* antifluorite dilithium sulfide, +2.4% (111) biaxial strain: DFT (PBE) computed direct gap Eg,dir 4.087 eV
* barium monosulfide (BaS) [#225], lattice parameters set to PbS values: HSE06@PBE computed direct gap Eg,dir 2.396 eV [observed: unstrained BaS (phase not stated): smallest direct gap = 3.94 eV (2 K, at X)]